When monoclinic SnGeSi₂O₈ (space group C2) is calculated with DFT (r2SCAN), the heat of formation is -2.32 eV per atom.
We ran DFT (PBEsol) on Li4H8O4I2BrCl (space group Pm) and found that its heat of formation is -1.32 eV per atom.
When gamma-NaAlO₂ is calculated with DFT (PBE), the heat of formation is -2.56 eV per atom. In experiments on NaAlO2 (Pna21), the formation enthalpy is -1133 kJ/mol (298 K).
We ran DFT (PBEsol) on tetragonal Zr₂TaC₂N (space group I4/mmm) and found that its heat of formation is -1.07 eV per atom.
We ran RPBE on Zr2TiC3 (space group Immm) (remark: doubtful: it includes the strain energy of another functional's geometry) and found that its heat of formation is -0.83 eV per atom.
We ran MACE-MPA-0 (machine-learned potential) on an atomically thin sheet of monoclinic TaSnS₄ (space group P2/m) (1-layer) (remark: doubtful: it includes the strain energy of another functional's geometry) and found that its heat of formation is -0.67 eV per atom.
When Cs4Sn3PbI12 (space group Pm) is calculated with PET-OMat-S (machine-learned potential), the heat of formation is -1.11 eV per atom.
When monoclinic InGa₃As₃Sb (space group Cm) is calculated with DFT (r2SCAN), the heat of formation is -0.37 eV per atom.
We ran DFT (PBEsol) on monoclinic Lu₄O₃S₃ (space group Pm) and found that its heat of formation is -2.78 eV per atom.
We ran PBE+D3 on tetragonal KAg₂AsO₄ (space group I-42m) (remark: doubtful: it includes the strain energy of another functional's geometry) and found that its heat of formation is -1.04 eV per atom.
We ran MACE-MPA-0+D3(BJ) (machine-learned potential) on hexagonal WS₂ (space group P6₃/mmc) and found that its heat of formation is -0.96 eV per atom. Experimentally, it has a formation enthalpy of -259.4 kJ/mol (C7, 298.15 K).
We ran DFT (PBE) on rock salt TiC (remark: doubtful: it includes the strain energy of another functional's geometry) and found that its heat of formation is -0.88 eV per atom. As measured, TiC (Fm-3m) has a formation enthalpy of -184.1 kJ/mol (NaCl type, 298 K).
When Si5GeC4 (space group Cm) is calculated with DFT (PBEsol) (remark: doubtful: it includes the strain energy of another functional's geometry), the heat of formation is 0.53 eV per atom.
We ran DFT (PBEsol) on orthorhombic PdNiGe₂ (space group Pmn2₁) and found that its heat of formation is -0.40 eV per atom.
We ran PET-OMat-S (machine-learned potential) on monoclinic PdNiGeSi (space group P2₁) and found that its heat of formation is -0.31 eV per atom.
We ran MACE-MPA-0 (machine-learned potential) on orthorhombic Na₂GeO₃ (space group Cmc2₁) and found that its heat of formation is -1.93 eV per atom.
When an atomically thin sheet of monoclinic NbOBrI (space group C2) (1-layer) is calculated with PBE+D2 (remark: doubtful: it includes the strain energy of another functional's geometry), the heat of formation is -1.56 eV per atom.
When an atomically thin sheet of skippenite (Bi₂Se₂Te) (1-layer) is calculated with DFT (LDA) (remark: doubtful: it includes the strain energy of another functional's geometry), the heat of formation is -0.22 eV per atom.
We ran DFT (PBEsol) on stage-1 LiC₆ and found that its heat of formation is -0.05 eV per atom.
We ran DFT (PBE) on tetragonal Hf₂Au (space group I4/mmm) and found that its heat of formation is -0.45 eV per atom.
We ran PBEsol+D3 on trigonal Al₅GaN₆ (space group P31m) (remark: doubtful: it includes the strain energy of another functional's geometry) and found that its heat of formation is -1.35 eV per atom.
When monoclinic Sn₂STe (space group Cm) is calculated with DFT (r2SCAN) (remark: doubtful: it includes the strain energy of another functional's geometry), the heat of formation is -0.30 eV per atom.
When Fe3CoPtNi (space group Amm2) is calculated with DFT (r2SCAN) (remark: doubtful: it includes the strain energy of another functional's geometry), the heat of formation is -0.14 eV per atom.
When orthorhombic Sc₄In₂AlGaN₈ (space group Fmm2) is calculated with rev-vdW-DF2 (remark: doubtful: it includes the strain energy of another functional's geometry), the heat of formation is -1.17 eV per atom.
When Ta2O5 (space group Cmmm) is calculated with DFT (r2SCAN), the heat of formation is -3.10 eV per atom. In experiments on Ta2O5 (phase not stated), the formation enthalpy is -486 kcal/mol, or -3.011 eV/atom (298 K).
When orthorhombic Ca₂Mg₂OF₆ (space group Pmmn) is calculated with SevenNet-0 (machine-learned potential), the heat of formation is -3.47 eV per atom.
We ran PBE+D3(BJ) on an atomically thin sheet of rhombohedral Bi₂Te₂Se (space group R-3m) (1-layer) and found that its heat of formation is -0.22 eV per atom.
When rhombohedral Ta₃C₂P (space group R32) is calculated with DFT (PBEsol), the heat of formation is -0.28 eV per atom.
When monoclinic Mo₂Pt₄NiSi₅ (space group Pm) is calculated with AM05 (remark: doubtful: it includes the strain energy of another functional's geometry), the heat of formation is -0.54 eV per atom.
When monoclinic LuZrAu₄ (space group C2/m) is calculated with SevenNet-l3i5 (machine-learned potential), the heat of formation is -0.74 eV per atom.
We ran DFT (r2SCAN) on tetragonal Fe₂CoNi (space group P4/mmm) (remark: doubtful: it includes the strain energy of another functional's geometry) and found that its heat of formation is -0.09 eV per atom.
When tetragonal Nb₂TaCN₂ (space group I4mm) is calculated with DFT (r2SCAN), the heat of formation is -1.00 eV per atom.